compound  symmetry  method  result
PuS2I2  C2/m  r²SCAN+rVV10  sizes of spin moments (with spin-orbit coupling, Pu) 3.97 μB
W4ZrO12  I4/mmm  r²SCAN+U  sizes of spin moments (with spin-orbit coupling, W) 0.38 μB
PbNpO2(TeO3)2  C2/m  r²SCAN+rVV10  sizes of spin moments (with spin-orbit coupling, Np) 0.77 μB
NiBiTeO6  P-31c  r²SCAN+U  sizes of spin moments (with spin-orbit coupling, Ni) 1.37 μB; net spin moment (with spin-orbit coupling) 1.00 μB per formula unit
double perovskite OsNiBa2O6  -  r2SCAN  sizes of spin moments (with spin-orbit coupling, Ni) 1.71 μB; sizes of spin moments (with spin-orbit coupling, Os) 0.86 μB; net spin moment (with spin-orbit coupling) 3.91 μB per formula unit
UH2Br  R-3m  r²SCAN+rVV10  sizes of spin moments (with spin-orbit coupling, U) 2.01 μB
AuCoF6  P-1  r²SCAN+U+rVV10  sizes of spin moments (with spin-orbit coupling, Co) 2.97 μB